{"compound": "Ti-Ir-Al compound TiIrAl", "space_group": "#156", "method": "DFT-PBEsol", "density of states within about 0.2 eV of the Fermi level [states/eV per atom]": 1.009, "mean Fermi velocity [10⁵ m/s]": 2.659}
{"compound": "Sc-Co-Zn-Pb compound Sc2CoZn4Pb4", "space_group": "#25", "method": "SevenNet-l3i5 (machine-learned potential)", "bulk modulus [GPa]": 59}
{"compound": "matlockite-type SrFBr", "system": "applied [001]–[110] shear of +1.8%", "method": "DFT-PBEsol", "mean distance to the nearest neighbour [Å]": 2.718, "shortest distance from F to its first shell of neighbours [Å]": 2.488, "longest distance from F to its first shell of neighbours [Å]": 2.502}
{"compound": "ordered Ga0.5Al0.5As", "space_group": "#8", "system": "R3m ordering", "method": "PBE+D3(BJ)", "remark": "doubtful: it includes the strain energy of another functional's geometry", "energy relative to the P1 order [meV/atom]": -0.608}